Computed values

Cd2GeSe4 (I-42m), (101) surface, 15.7 Å film | HSE06 | electron affinity χ 4.1 eV
Zn2HgTe3 (I-4m2), (100)-oriented surface, 4.4 Å thin film | PBEsol | electron affinity χ 3.4 eV
ReZrS4, Ta substituting for Re in a sheet, on 1 of 6 sublattice sites | PBEsol | electron affinity χ 5.7 eV
HgCd3S2Te2 (P3m1), (11-20)-oriented surface, 10.9 Å thin film | r2SCAN | electron affinity χ 4.1 eV
Li2TeCl6 (P-31m), sheet, 3 layers | r²SCAN+D3(BJ) | electron affinity χ 4.4 eV
IrNaS2 (P-3m1), (10-10)-oriented surface, 15.7 Å thin film | SCAN | electron affinity χ 4.1 eV
Re2SeTe3 (P-1), sheet, 2 layers | rVV10 | electron affinity χ 4.1 eV
Mg2SrP2O8 (P-3), (10-11)-oriented surface, 3.9 Å thin film | HSE06 | electron affinity χ 2.0 eV
scheelite WSrO4 (I4_1/a), (101)-oriented surface, 4.9 Å thin film | r²SCAN+SOC | electron affinity χ 1.6 eV
AuScBaS3 (P2_1/m), (010)-oriented surface, 5.9 Å thin film | PBEsol | electron affinity χ 3.5 eV
Ba2BiSbO6 (C2/m), (010) surface, 12.0 Å film | BEEF-vdW | electron affinity χ 3.6 eV
TlCNS (Pbcm), (010)-oriented surface, 13.3 Å thin film | PBEsol | electron affinity χ 3.8 eV
avogadrite (KBF4) (Pnma), (100) surface, 4.3 Å film | HSE06 | electron affinity χ 1.0 eV
MnCaCsCl6 (C2), (100)-oriented surface, 6.9 Å thin film | PBEsol | electron affinity χ 5.6 eV
SnPbSSe (P2_1/m), (010)-oriented surface, 4.2 Å thin film | LDA | electron affinity χ 3.7 eV
AlB2PAs2 (Imm2), (100)-oriented surface, 8.8 Å thin film | WC | electron affinity χ 4.8 eV